Calculations on Hf3TiP4 (P3m1, no. 156) with r2SCAN yield a formation energy per atom of -1.40 eV per atom.

Calculations on Sc2ZnO4 (R3m, no. 160) with PBEsol yield an elastic-constant Debye temperature T_D of 534.0 K.

Calculations on Zr6Al3CN2 (C2/m, no. 12) with PBEsol yield a bulk elastic modulus of 140 GPa.

Calculations on Ga2AlBSb4 (R3m, no. 160) with r2SCAN yield a ρ of 5.241 g/cm3, an avg. NN distance r_NN of 2.516 Å, a cell length a of 4.196 Å, a lattice parameter c of 41.41 Å and an average distance from the Sb site to its first coordination shell of 2.572 Å.